| compound | space group | case | theory | remark | result |
|---|---|---|---|---|---|
| Cd4SSe3 | Amm2, No. 38 | - | DFT (r2SCAN) | - | length of lattice vector a 4.292 Å; b-axis lattice constant 8.585 Å; lattice parameter c 12.13 Å |
| hexagonal PdTe | - | Sn substitutional on Te (SnTe), 1 out of 16 | DFT (r2SCAN) | - | DOS within ~0.4 eV of E_F 0.502 states/eV per atom |
| CaNiSi2 | Cmcm, No. 63 | - | DFT (r2SCAN) | - | DOS within ~0.2 eV of E_F 0.389 states/eV per atom |
| cubic double perovskite Ba2ZnWO6 | - | Ta substitutional on W (TaW), 1 out of 4 | DFT (LDA) | doubtful | M_tot per cell 1 Bohr magnetons |
| NiCuAl2 | Fm-3m, No. 225 | Zn substitutional on Al (ZnAl), 1 out of 16 | DFT-PBEsol | - | DOS within ~0.4 eV of E_F 0.253 states/eV per atom |
| Ir2RhCoAl4 | R-3m, No. 166 | - | hybrid DFT (HSE06) | - | DOS within ~0.4 eV of E_F 0.261 states/eV per atom |
| K2LiAgTiS4 | P1 | - | MACE-MPA-0+D3(BJ) (machine-learned potential) | - | G_Hill 11.78 GPa; Young's modulus (Voigt–Reuss–Hill average) 30.40 GPa; Γ-point frequency of the computational cell's topmost phonon branch 476.7 cm-1; Poisson's ratio (Voigt–Reuss–Hill average) 0.291; longitudinal wave speed c_L in a polycrystal 3.717 km/s; polycrystalline shear wave velocity 2.018 km/s |
| Nb6FeAs2 (10-10) surface | P-62m, No. 189 | thickness t = 18.3 Å | DFT (r2SCAN) | - | E_vac − E_F 4.10 eV |
| ZnPS3 | R-3, No. 148 | sheet, 1 ML | BEEF-vdW | - | computed minimum direct energy gap 2.596 eV |
| Sr3CaZr4O12 | Pm, No. 6 | - | rSCAN | - | strong-absorption edge at α = 10 × 10⁴ cm⁻¹ 4.804 eV; optical reflectivity at a wavelength of 589 nm 12.83 %; n(589 nm) 2.116; extinction coefficient at 589 nm 0.000; n(193 nm) 2.467; extinction coefficient at 193 nm 1.085 |
| V2Ni3 (100) surface | Cmcm, No. 63 | thickness t = 12.6 Å | DFT (r2SCAN) | - | ⟨d_NN⟩ 2.439 Å; film thickness measured between the outermost atomic centers 11.44 Å; shortest interatomic distance 2.426 Å |
| Cr3Co | Immm | - | DFT-PBEsol | - | magnetic moment 0.35 Bohr magnetons per atom |